First-principles data

[DFT (PBEsol)] MgSc₂SnO₆ in P3̄m1, No. 164: Hill shear modulus = 45.98 GPa, Hill-averaged Young's modulus = 122.7 GPa, C11 = 225.7 GPa, C12 = 125.5 GPa, C13 = 90.05 GPa
[hybrid DFT (HSE06)] HgIn2S4 in Fd-3m, neutral S-on-Hg antisite, 28-atom cell: calculated largest spacing between adjacent energy levels near the Fermi level = 0.847 eV, calculated energy of the lowest unoccupied state relative to the highest occupied state = 0.847 eV [experiment: undoped HgIn2S4 (spinel, Fd-3m): band gap = 2.0 eV (300 K, direct, optical)]
[rev-vdW-DF2] CsCuF3 in I4/mcm, (100) surface, 12.9 Å film: work function Φ = 5.6 eV
[WC] MgScHf (1 0 0) surface in P4/nmm, No. 129, 9.5 Å film: work function Φ = 2.7 eV
[DFT (r2SCAN)] ordered Mg₀.₄Cd₀.₆S₀.₄Se₀.₆ (0 1 0) surface in Cm, No. 8, 6.3 Å film: calculated minimum vertical band gap = 2.549 eV
[r²SCAN+D3(BJ)+SOC] La₂Zn₂In in P4/mbm, No. 127, neutral Laᵢ, 30-atom cell, from the pure elements (remark: doubtful: it includes the strain energy of another functional's geometry): formation energy = 1.7 eV
[DFT (PBEsol)] NaSe (112̄0) surface in P6₃/mmc, No. 194, 11.6 Å film: surface energy σ = 0.4 J m-2
[rVV10] Hf₃VS₂Se₆ in Cm, No. 8, nanosheet, 2 layers: work function Φ = 5.7 eV
[rVV10] ordered Sn₀.₈Ge₀.₂S₀.₂Se₁.₈ in Cm, No. 8, nanosheet, 1 layer: cleaving energy = 0.4 J m-2
[DFT (r2SCAN)] ordered Rb₀.₅K₀.₅MgSb in P4mm, No. 99: calculated electronic band gap = 1.6 eV
[DFT (r2SCAN)] cinnabar CdTe in P3₁21, No. 152, P_Cd, 1 in 12 (remark: doubtful): substitutional energy = 2.5 eV
[PET-MAD-S 1.6 (machine-learned potential)] NbMoN₂ in P6₃/mmc, No. 194: ΔEf = -0.9 eV/atom
[DFT (PBEsol)] ordered K₀.₂₅Na₁.₇₅O in P3m1, No. 156 (remark: doubtful): length of lattice vector c = 4.926 Å
[DFT (r2SCAN)] cubic BP (1 1 0) surface, 9.6 Å film: ionisation energy = 5.8 eV
[r²SCAN+D3(BJ)] Hf2PtS2TeSe3 in Cm: direction-averaged hole mass mh (harmonic mean) = 0.307 m_e, mixing enthalpy with respect to Cm Hf₂PtS₂Se₄ and Cm Hf₂PtS₂Te₄ = 31.37 meV per atom
[mBEEF] IrAg2Zn8 in Immm, Pt substituting for Ag, 1 in 8 (remark: doubtful: it includes the strain energy of another functional's geometry): substitutional energy = -1.6 eV